Calculated properties

Crystal  Space group  System  Functional  Remark  Result
LuAl2  Fd-3m, cubic  vacancy–O defect pair (Va_Lu–O_i)  LAK + defect scattering theory  not checked against measurements  residual resistivity in the dilute limit 39.9 μΩ cm per at.%
Ag_4/TiO2(110) (rutile, clean surface)  -  lowest flat-lying form  r2SCAN+rVV10  depends on the slab's thickness  shortest Ag-Ag distance within the cluster 2.65 Å; shortest distance to a surface O atom 2.29 Å; net Bader charge on the cluster 0.93 e; net Hirshfeld spin moment on the cluster 0.6 μB; adhesion energy against the free cluster frozen in this shape (positive if bound) 3.07 eV
shorted capacitor of polar (Pca21) Hf0.5Zr0.5O2 (001) on Ti-ended TiN(111) and under RuAl(110)  -  8 cation planes thick, ordered alloy, rock-salt TiN and CsCl-type RuAl strained to fit the film, abrupt single-domain model, polarization counted from cubic fluorite, at the top electrode  TASK on r2SCAN+rVV10 geometries  the same calculation in r2SCAN+rVV10 missed its lab check; includes any change in the interface's bonding  change in the electron barrier on polarization switching (pointing away from the electrode minus toward it) -0.37 eV
bare Cu(111)  -  C atom (bonded to 3 H and C; one of 3 alike) of intact adsorbed tBuCOOH, coverage 1.14 per nm²  PBEsol ΔSCF on r2SCAN+rVV10 geometries  not checked against measurements; the hole is probably overscreened in this small cell  core-level C 1s binding-energy shift (relative to C bonded to 3 H and C in gaseous tBuCOOH, a mean over 3 such atoms, after adding the adsorbate-free surface's work function) -0.71 eV
interstitial O defect near the interface between SiO2 and Si(001) under a 1.5% compressive biaxial strain  -  1.8 Å into the amorphous SiO2 from interface 1, bonded to 2 Si at charge -1, bonded to 2 Si at charge -2  r²SCAN  one site in one model; shallow levels aren't counted; its rebonding leaves an atom further out short of a bond; the defect moves or rebonds away from this site; a lower state of another sort isn't counted  stable charge across the gap of Si -1 e
boron nitride  F-43m, cubic  C–C defect pair (C_B–C_B), charge +1, spin 1/2, about Cs symmetry, nucleus: N with 1 C at 1.42 Å and 2 B at 1.53 Å, 2.09 Å from the atom with the most spin  r2SCAN on HSE06 geometries  -  net spin on the atom (in its Voronoi cell) 0.149 electrons
ferroelectric orthorhombic hafnium oxide  -  C–C defect pair (C_O–C_O), charge -1, spin 1/2, on the O site with 4 Hf at a mean 2.18 Å and the O site with 4 Hf at a mean 2.18 Å, about C1 symmetry, nucleus: Hf with 5 O at 2.07 to 2.22 Å and 2 C at 2.14 to 2.18 Å, 2.18 Å from the atom with the most spin  DD-PBE0 on HSE06 geometries  hardly checked against measurements for such a metal; the electron may be partly the host's own; the orbital term is left out, and may be large; the isotropic part lacks core polarization  isotropic ¹⁷⁷Hf hyperfine coupling a -10.4 MHz; axial ¹⁷⁷Hf hyperfine coupling b (A∥ = a + 2b) 0.37 MHz
oxygen vacancy near the a-ZrO2/a-Al2O3 interface  -  2.0 Å into the amorphous ZrO2 from interface 1, at a site bonded to 3 Zr, Fermi level at the VBM of amorphous ZrO2, against O2 molecules  HISS  one site in one model; a nearby site is lower; a lower state of another sort isn't counted; not checked against measurements  formation energy (charge +1) 1.94 eV
unsaturated bond on a Si atom bonded to three C atoms, close to the interface of SiO2 on the polar faces of 4H-SiC, model 3  -  0.6 Å into the 4H-SiC from interface 1, the Si face, (0001), of 4H-SiC against SiO2, total charge 0, reaction: Si• + HCl → Si-Cl + H  HSE  one path at one site in one model; the released atom ends up bonded, not free; not checked against measurements  forward barrier 0.57 eV; reverse barrier 2.94 eV; reaction energy (final less initial state) -2.37 eV
interfacial Si in the Ir(111)/Si3N4(0001) coincidence interface (beta polymorph of Si3N4)  -  one solute atom per 1.60 nm², matched at 25:3 surface cells, rotated by 30°, Si3N4 strained by 3.2% and 3.2%  GGA-PBEsol  the same calculation in r2SCAN missed its lab check; an idealized interface, with no sites tried inside the Si3N4; the fracture surfaces are metastable  Rice-Wang change in the work of separation per solute atom (negative if embrittling) (solute on the Ir fracture surface) 0.54 eV
gaseous TaCl4(OH)  -  name: tetrachloro(hydroxo)tantalum  G0W0@ωB97X-D3(BJ)//ωB97X-D3(BJ)  not checked against measurements  binding energy of occupied level 7 (counted from the highest, with levels of like energy grouped) 13.4 eV; binding energy of occupied level 8 (counted from the highest, with levels of like energy grouped) 13.8 eV; binding energy of occupied level 9 (counted from the highest, with levels of like energy grouped) 14.3 eV; binding energy of occupied level 10 (counted from the highest, with levels of like energy grouped) 14.6 eV; binding energy of occupied level 11 (counted from the highest, with levels of like energy grouped) 14.6 eV; binding energy of occupied level 12 (counted from the highest, with levels of like energy grouped) 18.5 eV
a CuInP2S6-type monolayer of CuGaP2S6  -  relaxed from a polar start, dipole pointing up  r2SCAN+rVV10  not checked against measurements; another form is lower than the polar one  valence band maximum relative to the vacuum above (at Γ) -5.956 eV; conduction band minimum relative to the vacuum above (at Γ) -4.078 eV